Compound  Space group  Case  Theory  Result
Bi2IrZr3Hf3  P-62m, No. 189  Ir-193 Mossbauer data  r2SCAN meta-GGA  δ(Ir) relative to metallic Ir 2.51 mm/s
SnCuIrMg  F-43m, No. 216  Ir-193 Mossbauer data  r2SCAN meta-GGA  δ(Ir) relative to metallic Ir -0.05 mm/s; iridium quadrupole splitting Δ 0.00 mm/s
IrYB4  Cmmm, No. 65  Ir-193 Mossbauer data  r2SCAN meta-GGA  δ(Ir) relative to metallic Ir -0.06 mm/s
Ir4SiP  P4/mmm, No. 123  Ir-193 Mossbauer data  r2SCAN meta-GGA  δ(Ir) relative to metallic Ir -0.55 mm/s
IrSrGe  P4/nmm, No. 129  Ir-193 Mossbauer data  r²SCAN+rVV10  δ(Ir) relative to metallic Ir -0.53 mm/s
KSr2IrH8  P-3m1  193Ir Mössbauer spectrum  r2SCAN meta-GGA  δ(Ir) relative to metallic Ir 0.52 mm/s
IrPtZn4Si2  P-6m2  193Ir Mössbauer spectrum  r2SCAN meta-GGA  δ(Ir) relative to metallic Ir 0.36 mm/s
AuAg2IrBa8  P2/m, No. 10  Ir-193 Mossbauer data  r2SCAN meta-GGA  δ(Ir) relative to metallic Ir 3.11 mm/s
Ca2YIrO6  P21/c  193Ir Mössbauer spectrum  r2SCAN meta-GGA  δ(Ir) relative to metallic Ir -0.11 mm/s
Al4PtIrSr2  Amm2, No. 38  Ir-193 Mossbauer data  r2SCAN meta-GGA  δ(Ir) relative to metallic Ir 1.14 mm/s
La4IrTeSe2  P2/m  193Ir Mössbauer spectrum  r²SCAN+rVV10  δ(Ir) relative to metallic Ir 3.40 mm/s
AlIrY2  P21/m, No. 11  Ir-193 Mossbauer data  r2SCAN meta-GGA  δ(Ir) relative to metallic Ir 2.15 mm/s